AgCd (Pm-3m), r2SCAN structure by r2SCAN (remark: the lattice has imaginary phonons at 295 K in one or more functionals) => ρλ at constant λ 9.08 ×10⁻¹⁶ Ω m²
clean (0001) surface of ruthenium, C atom (in C5H7CuO2; bonded to H and 2 C, and to Ru of the surface) of the adsorbed product of the step Cu(acac)2 → Cu(acac)* + acac*, coverage 0.99 per nm² by r²SCAN ΔSCF on r²SCAN+rVV10 geometries (remark: its lab check passed, but had no case like this; the product may have lower forms) => carbon 1s electron binding energy below the Fermi level after calibration against a single experimental peak 284.09 eV